First-principles data

- tetragonal Pd₂Cu₂InSn intermetallic [I4mm], (110)-plane biaxial strain: -0.8%: HSE06 mean atomic volume 16.6 Å³/atom
- NaFeO6Cl [P312]: PBE0 mean atomic volume 10.8 Å³/atom